Simulation summary

Formula  Case  Theory  Remark  Result
gas-phase reaction between Al(CH3)2Cl and SiF2 yielding the insertion product Al(SiF2CH3)(CH3)Cl  -  ωB97X-D3(BJ)  -  Al···C distance for the cleaved bond in the product 3.68 angstrom; Mayer bond order of the broken Al-C bond in the product 0.00; d(Al–Si) of the new bond in the product 2.45 angstrom; Mayer bond order of the new Al-Si bond in the product 0.89; d(Si–C) of the new bond in the product 1.85 angstrom; Mayer bond order of the new Si-C bond in the product 1.13
bimolecular gas-phase exchange AlH(CH3)2 + SiH2Cl2 → AlH2(CH3) + SiHCl2CH3  -  ωB97X-D3(BJ)  -  length of the reacting Al–C bond in the first reactant 1.95 angstrom; Mayer bond order (MBO) of the reactive Al–C bond in the first reactant 1.06; Al partial charge in the first reactant (Hirshfeld scheme) 0.55 e; Si–H bond length (reacting bond, second reactant) 1.47 angstrom; BO_Mayer(Si–H) of the reacting bond in reactant 2 0.94; Hirshfeld charge of the silicon atom in the second reactant 0.35 e
reactant complex of the gas-phase reaction Al(CH3CH(CH3)O)(CH3)2 + cyclo[OSiH2OSiH2] → Al(OSiH2OSiH2CH3)(CH3CH(CH3)O)(CH3)  singlet; second reactant: a molecular model of a siloxane ring of two Si; surface modeled: silica  ωB97X-D3(BJ)  -  Al–C distance (bond broken in the reaction) 1.97 angstrom; Al–C Mayer BO (bond cleaved in the reaction) 1.11; Si–O distance (bond broken in the reaction) 1.72 angstrom; Si–O Mayer BO (bond cleaved in the reaction) 0.88; d(Al–O) for the bond formed by the reaction 1.96 angstrom; MBO(Al–O) for the bond formed during the reaction 0.46
transition state for the gas-phase ligand-exchange reaction Rh(CH2CHCH2)(CO)2 + AlCl3 → RhCl(CO)2 + Al(CH2CHCH2)Cl2  singlet PES, step 1/2  ωB97X-D3(BJ)  -  d(Al–C) for the bond formed by the reaction 2.09 angstrom; MBO(Al–C) for the bond formed during the reaction 0.67
gaseous Al(CH3CH(CH2)CH3)Cl2  -  PBE0-D3(BJ)  -  d(Al-C), central atom to ligand 1.938 angstrom; d(Al-Cl), central atom to ligand 2.091 angstrom; central-atom Al partial charge, IAO scheme 1.05 e; partial atomic charge of the central Al by Bader partitioning 2.33 e
Al(CH3)3 + (CH3)3CNH2 → Al((CH3)3CNH)(CH3)2 + CH4 (protonolysis, gas phase)  -  ωB97X-D3(BJ)  -  length of the reacting Al–C bond in the first reactant 1.96 angstrom; Mayer bond order (MBO) of the reactive Al–C bond in the first reactant 1.05; Al partial charge in the first reactant (Hirshfeld scheme) 0.59 e; H–N bond length (reacting bond, second reactant) 1.02 angstrom; BO_Mayer(H–N) of the reacting bond in reactant 2 0.99
gaseous AlMe3(AsH3)  name: (arsine)trimethylaluminium  ωB97X-D3(BJ)  -  centre-to-ligand Al–C distance 1.971 angstrom; internuclear separation R(Al–As) 2.653 angstrom; As–Al–C angle 97 deg; ∠C–Al–C 118 deg
gaseous AlMe2(OMe)  -  PBE0-D3(BJ)  -  r(Al-C) between the central atom and the ligand 1.944 angstrom; r(Al-O) between the central atom and the ligand 1.696 angstrom; intrinsic atomic orbital partial charge on the central aluminum 1.27 e; QTAIM atomic charge q(Al) at the central atom 2.36 e
the transition state of the gas-phase reaction Al(CH3)3 + Si(OH)3(Si(OH)3) → Al(Si(OH)3)(CH3)2 + Si(OH)3(CH3)  singlet path, step 1 of 2; second reactant: a molecular model of an oxygen vacancy, which is an Si-Si bond; surface modeled: silica  ωB97X-D3(BJ)  another of the model's groups binds in the highest saddle, which may lie too low  Al–C distance (bond broken in the reaction) 2.28 angstrom; Al–C Mayer BO (bond cleaved in the reaction) 0.53; d(Si–Si) of the breaking bond 2.29 angstrom; MBO of the breaking Si–Si bond 0.90; d(Al–Si) for the bond formed by the reaction 3.06 angstrom; MBO(Al–Si) for the bond formed during the reaction 0.03
reactant-complex minimum on the gas-phase potential energy surface for the protolysis Al(CH3)3 + (CH3)3CNH2 → Al((CH3)3CNH)(CH3)2 + CH4  singlet state  ωB97X-D3(BJ)  -  Al–C distance (bond broken in the reaction) 1.98 angstrom; Al–C Mayer BO (bond cleaved in the reaction) 1.02; H–N distance (bond broken in the reaction) 1.02 angstrom; H–N Mayer BO (bond cleaved in the reaction) 0.95; d(Al–N) for the bond formed by the reaction 2.08 angstrom; MBO(Al–N) for the bond formed during the reaction 0.47
bimolecular gas-phase exchange Al(CH3)2Cl + SiH2Cl2 → Al(CH3)Cl2 + SiH2ClCH3  -  ωB97X-D3(BJ)  -  length of the reacting Al–C bond in the first reactant 1.94 angstrom; Mayer bond order (MBO) of the reactive Al–C bond in the first reactant 1.10; Al partial charge in the first reactant (Hirshfeld scheme) 0.58 e; Si–Cl bond length (reacting bond, second reactant) 2.04 angstrom; BO_Mayer(Si–Cl) of the reacting bond in reactant 2 1.18; Hirshfeld charge of the silicon atom in the second reactant 0.35 e
the reactant complex of the gas-phase ligand exchange Ir(MeCp)(chd) + AlCl3 → Ir(chd)Cl + Al(MeCp)Cl2  singlet; chd: 1,3-cyclohexadiene  ωB97X-D3(BJ)  -  d(Al–C) for the bond formed by the reaction 2.21 angstrom; MBO(Al–C) for the bond formed during the reaction 0.53